Computed values

| Crystal | Space group | Theory | Electron effective mass m* [m_0] |
|---|---|---|---|
| Cs3LaHo2Se6 | C2/m | r2SCAN+rVV10 | 0.51 |